Simulation summary

Q: What does LAK give for Y<sub>4</sub>AsBiSb<sub>2</sub> [Cmmm]?
A: The theoretical bandgap is 0.0 eV.

In experiments on unstrained NiO (rhombohedral, R-3m), the ordered moment is 2 μB (for Ni, neutron diffraction).
Task: estimate the DFT-LDA result for NiO [R-3m] (-2.25% uniaxial strain along [11-20]).
Answer: largest normal-mode wavenumber at the simulation cell's Brillouin-zone center 436.9 cm^-1, maximum spin magnetic moment on a single atom 1.192 μB, strain energy per atom 2.257 meV per atom and longitudinal stress in uniaxial tension (+) or compression (−) -3.722 GPa

Task: estimate the HSE result for Be1 Cd1 Ge1 O1 S3 [P1] (under biaxial strain of +2% in the (010) plane, other dimensions fixed).
Answer: theoretical smallest valence-to-conduction band gap at the same k-point 2.945 eV

Q: What does optB86b-vdW give for ordered Mg<sub>2</sub>Zn<sub>1.5</sub>Hg<sub>0.5</sub>La [Amm2] (remark: doubtful: it includes the strain energy of another functional's geometry)?
A: The formation energy referenced to the I4/mmm phases of Mg<sub>2</sub>LaZn<sub>2</sub> and Mg<sub>2</sub>LaHg<sub>2</sub> is -0.124 meV per atom.

Task: estimate the HSE result for L12 PtFe<sub>3</sub> (biaxially strained by -1.2% in the (110) plane) (remark: without LO-TO splitting).
Answer: top zone-centre optical mode 270 cm^-1

Task: estimate the r²SCAN result for ordered Mg<sub>0.5</sub>Zn<sub>0.5</sub>SnAs<sub>2</sub> [I-4] (biaxially strained by -1% in the (100) plane).
Answer: lowest optical phonon frequency at Γ (imaginary shown as negative) 63.93 cm^-1

Task: estimate the HSE06+D3(BJ) result for Zr3S2Se2Te2 [P3m1].
Answer: electronic DOS in a window of about ±0.2 eV centered on the Fermi energy 0.142 states/eV per atom

Q: What does GGA-PBEsol give for ordered Sn<sub>0.25</sub>Si<sub>0.75</sub> [P-3m1] (under an applied pressure of 4.5 GPa) (remark: without LO-TO splitting)?
A: The top zone-centre optical mode is 492 cm^-1.

In the lab, Zr0.5Ti0.5O2 (Pbcn) shows a refractive index of 2.2 (film, at 500 nm).
Task: estimate the G0W0+BSE result for ordered Zr<sub>0.5</sub>Ti<sub>0.5</sub>O<sub>2</sub> [C2] (under biaxial strain of +3% in the (001) plane, other dimensions fixed).
Answer: binding energy of the lowest Q = 0 exciton 0.981 eV, energy of the first bright exciton 4.075 eV and refractive index at λ = 589 nm from the Bethe–Salpeter equation 2.234

Q: What does GGA-PBEsol give for Al<sub>2</sub>InPAs<sub>2</sub> [Cm]?
A: The volume per atom is 24 A^3/atom.

Q: What does HSE give for Lu<sub>2</sub>Sr<sub>3</sub>O<sub>5</sub>Te [P4/mmm]?
A: The theoretical bandgap is 3.1 eV.

Q: What does GGA-PBEsol give for Al<sub>2</sub>GaBAs<sub>4</sub> [P3m1]?
A: The Hill shear modulus is 43.80 GPa, the Young's modulus (Voigt–Reuss–Hill average) is 110.9 GPa, the single-crystal elastic constant C11 is 135.8 GPa, the single-crystal elastic constant C12 is 50.52 GPa, the single-crystal elastic constant C13 is 37.62 GPa and the single-crystal elastic constant C33 is 190.4 GPa.